DFT results

clean (111) facet of Cu, reaction Ru(dmbd)(CO)3 → Ru(dmbd)(CO)2* + CO* (Ru(dmbd)(CO)3 = tricarbonyl(2,3-dimethylbutadiene)ruthenium) at a full inhibitor layer of acetic acid (bound by AcOH → C2H3O2* + ½ H2; 6.7 per nm²), A = 1.48 nm² per cell; optB88-vdW//r2SCAN+rVV10 (remark: not checked against measurements; a product has no bond to the surface, and might desorb; a surface atom is drawn up, over an unknown barrier); reaction energy (from the separated reactants to the adsorbed products): 1.23 eV